crystal	system	method	remark	initial-state O 1s core-level binding energy shift relative to the O average in the defect-free film [eV]	O 1s binding energy shift in the initial-state approximation, relative to the same atom without the defect [eV]
a-InGaZnO$_{4}$ (cooling rate 270 K/ps)	O atom (bonded to 1 In, 1 Ga and 1 Zn; 2.84 Å from the defect) at an O vacancy holding one H (charge -1; as H on metal; the missing O was bonded to 1 In, 1 Ga and 2 Zn; nearest metals Ga at 1.9 Å, Zn at 2.4 Å, Zn at 2.5 Å, In at 2.9 Å and Ga at 3.4 Å)	r2SCAN meta-GGA	not checked against measurements; a learned potential made the glass; it may ionize in a larger cell; metals trap two of the electrons, and in HSE06 such forms are almost never as stable as charge +1; without the cell's charged background, about 0.2 eV higher per unit of positive charge; with the core hole its sign may differ	0.02	-0.03